With hybrid DFT (HSE06), we obtain for the (11-20) surface of V4GaGeC2 [P-6m2] (4.4 Å film) (remark: doubtful: it includes the strain energy of another functional's geometry) an E_surf of 2.46 J/m². With DFT (LDA), we obtain for the (100) surface of Sc2Si3 [Fdd2] (4.5 Å film) (remark: doubtful: it includes the strain energy of another functional's geometry) an E_surf of 1.42 J/m². Calculations on a (0 0 1)-oriented surface of Np2Se5 [P42/nmc] (film 10.3 angstroms in thickness) with DFT (r2SCAN) (remark: doubtful: it includes the strain energy of another functional's geometry) yield an E_surf of 0.24 J/m². Calculations on a (0 0 1)-oriented surface of Ti5NbIr6 [Immm] (film 12.2 angstroms in thickness) with DFT (PBEsol) yield an E_surf of 2.87 J/m². Calculations on a (1 0 0)-oriented surface of ordered BeSn0.5Si0.5P2 [I-4] (film 10.5 angstroms in thickness) with PET-OMat-S+D3(BJ) (machine-learned potential) yield an E_surf of 1.35 J/m². Calculations on a (0001)-oriented surface of C40 niobium disilicide [P6222] (film 11.0 angstroms in thickness) with r²SCAN+rVV10 (remark: doubtful: it includes the strain energy of another functional's geometry) yield an E_surf of 2.65 J/m². With DFT (LDA), we obtain for a (1 0 0)-oriented surface of MoNi2Si2 [P4/mbm] (film 13.4 angstroms in thickness) (remark: doubtful: it includes the strain energy of another functional's geometry) an E_surf of 2.68 J/m². Calculations on a (10-10)-oriented surface of Hf6GaSb2 [P-62m] (film 6.5 angstroms in thickness) with hybrid DFT (HSE06) (remark: doubtful: it includes the strain energy of another functional's geometry) yield an E_surf of 1.75 J/m².